Computed values

DFT-r2SCAN gives an O atom (bonded to 1 In, 1 Ga and 1 Zn; 3.63 Å from the defect) at interstitial H (charge -1; as a hydroxyl; nearest metals Ga at 2.5 Å, Zn at 2.5 Å, In at 2.7 Å, Zn at 3.0 Å and In at 3.1 Å) in low-density amorphous structure of InGaZnO4 at 5.24 grams per cubic centimetre (remark: such values missed their lab check; a learned potential made the glass; it may ionize in a larger cell; metals trap two of the electrons, and in HSE06 such forms are almost never as stable as charge +1; includes a lasting rearrangement of the glass) a ¹⁷O NMR quadrupolar coupling parameter C_Q of 4.61 MHz and an EFG asymmetry parameter η of 0.77.
DFT-r2SCAN gives an O atom (bonded to 2 In and 1 Zn; 2.57 Å from the defect) at an O vacancy (charge +2; the missing O was bonded to 2 In and 1 Zn; nearest metals In at 2.1 Å, Zn at 2.2 Å, In at 2.3 Å, Zn at 2.9 Å and In at 2.9 Å) in amorphous oxide of In and Zn in the atomic ratio 1:1 (remark: such values missed their lab check; a learned potential made the glass) a ¹⁷O NMR quadrupolar coupling parameter C_Q of 5.71 MHz and an EFG asymmetry parameter η of 0.53.
DFT-r2SCAN gives an O atom (bonded to 2 In and 2 Zn; 3.09 Å from the defect) at an O vacancy (charge +2; the missing O was bonded to 1 In and 3 Zn; nearest metals In at 2.0 Å, Zn at 2.4 Å, Zn at 2.4 Å, Zn at 2.5 Å and Zn at 3.1 Å) in amorphous In-Ga-Zn oxide (In:Ga:Zn = 1:1:4) (remark: such values missed their lab check; a learned potential made the glass) a ¹⁷O NMR quadrupolar coupling parameter C_Q of 2.14 MHz and an EFG asymmetry parameter η of 0.43.
LAK on r²SCAN geometries gives an O atom (bonded to 1 In and 2 Ga; to 1 In, 1 Ga and 1 Zn without the defect; 2.31 Å from the defect) at an O vacancy (charge +2; the missing O was bonded to 1 In and 2 Ga; nearest metals Ga at 2.2 Å, In at 2.6 Å, Ga at 3.0 Å, Zn at 3.4 Å and In at 3.5 Å) in amorphous InGaZnO_x (In/Ga/Zn molar ratio 1/3/2) (remark: such values missed their lab check; a learned potential made the glass; includes a lasting rearrangement of the glass) a ¹⁷O NMR quadrupolar coupling parameter C_Q of 5.04 MHz.